Computed values

Formula	Symmetry	Method	Result
Y-Cu-Ag-Sn compound Y2CuAgSn2	Pm, no. 6	r²SCAN	mean atomic volume 23.8 Å3/atom
titanium cobalt boride (TiCo2B4)	Immm, no. 71	r²SCAN	B–B nearest-neighbor distance 1.77 Å; dNN(Co–B) 2.01 Å; dNN(Ti–B) 2.32 Å
scandium nickel germanide (Sc2Ni2Ge)	Immm, no. 71	r²SCAN	unscreened Drude plasma energy 4.16 eV; smallest principal value of unscreened ħω_p 2.44 eV; lowest-energy plasmon 14.86 eV; solar-weighted absorptance of an optically thick sample 45 %; visible light transmission (VLT) through a 10 nm film 27 %; hyperbolic bandwidth 0.00 eV
tantalum niobium aluminum boride (Ta2NbAlB8)	P6/mmm, no. 191	r²SCAN	reflectance at 450 nm 48 %; reflectance at 550 nm 54 %; reflectance at 633 nm 62 %; reflectance at 650 nm 62 %